Computed values

r2SCAN on r2SCAN+rVV10 geometries predicts that a C atom (in C4H15HfN4; bonded to 3 H and N; one of 4 alike) of the adsorbed product of the step N-Hf(NMe2)3* + N2H4 → N-Hf(NMe2)2(NHNH2)* + HNMe2 (earlier: Hf(NMe2)4 binds at N-H and loses NMe2 as HNMe2) on Si3N4(0001) (β phase, NH2: 6.0 nm⁻², NH: 6.0 nm⁻²) (adsorbate coverage of 0.67 per nm²) (remark: the product may have lower forms) has a Bader charge of C (ground state) of 0.36 e, a Bader charge of C (with the core hole, counting its charge) of -0.76 e, an adsorbate's gain of Bader electrons with the core hole (which overstates the charge transfer) of 0.11 and a range of the initial-state C 1s shifts over the like atoms (highest less lowest) of 0.31 eV.
HSE06 gives Cu on As's site in monoclinic As2Se3 in P21/c (on the 4e site with 3 Se neighbours at a mean 2.43 Å) (remark: this method missed its lab check on levels) an emission width at 300 K (electron capture at charge -1) of 0.28 eV.
one-shot HSE06 on r2SCAN+rVV10 orbitals and geometries predicts that an unsupported (100) nanosheet comprising 6 cationic layers of orthorhombic Pca21-ZrO2 (polar axis c, 1×2 cell, bare, doped with 1 Ti for Zr per 51 Å² cell, dopants in the middle layers) (remark: not checked against measurements; includes the doped film's leaving its phase) has a solution energy (taking up rutile TiO2 and giving off monoclinic ZrO2) of -0.561 eV per Ti.
r2SCAN on HSE06 geometries gives a F-for-O substitution neighboring a Ga vacancy in β-Ga2O3 (charge 0, spin 1, on the Ga site with 4 O at a mean 1.84 Å and the O site with 3 Ga at a mean 1.91 Å, about C1 symmetry, nucleus: O with 3 Ga at 1.86 to 2.01 Å, 4.91 Å from the atom with the most spin) (remark: in a test radical the isotropic part was over 25% off the all-electron value) an isotropic ¹⁷O hyperfine coupling a of -38.2 MHz and an axial ¹⁷O hyperfine coupling b (A∥ = a + 2b) of -38.2 MHz.
transition-state theory on ωB97M-V//r2SCAN+rVV10 predicts that the reaction O-H* + Ru(tmm)(CO)3 → O-Ru(CO)3(tmm·H)* (Ru(tmm)(CO)3 = tricarbonyl(trimethylenemethane)ruthenium) at a full inhibitor layer of octylphosphonic acid (bound by OctPO3H2 + OH* → PC8H18O3* + H2O; 0.7 per nm²) on methylated amorphous SiO2 (a model of SiOCH), with 2.8 Si-CH3 and 1.4 OH per nm² (1.45 nm² cell, gas at 10 Pa) (remark: not checked against measurements; one patch of a glass that a learned potential made; the product can fall back, so it assumes a further step that takes 1 s; the slab may have a lower form; with estimated vibrations) has a log10 of the net rate per site in s⁻¹, ignoring competing reactions (150 °C) of -24.9, a log10 of the net rate per site in s⁻¹, ignoring competing reactions (250 °C) of -22.2 and a log10 of the net rate per site in s⁻¹, ignoring competing reactions (350 °C) of -20.8.
r2SCAN-D4//ωB97X-D3(BJ) gives gaseous TiCl4 (name: titanium tetrachloride) (remark: not checked against measurements) an adiabatic ionization energy of 11.11 eV, a vertical electron affinity of 1.89 eV, an adiabatic electron affinity of 2.45 eV and an anion vertical detachment energy of 2.78 eV.
r2SCAN-D4//ωB97X-D3(BJ) predicts that the gas-phase ion-pair formation e⁻ + NiI(NH2) → NiI⁺ + NH2⁻ + e⁻ (remark: not checked against measurements; a ground state's spin is unsure) has a thermochemical threshold energy at 0 K of 10.80 eV.
PBE0-D3(BJ) gives the gas-phase reaction TeH(nPr) → TeH2 + propene (remark: not checked against measurements) an activation enthalpy at 298 K (one step) of 207.4 kJ/mol and an activation entropy at 298 K and 1 bar (one step) of 27 J/(mol K).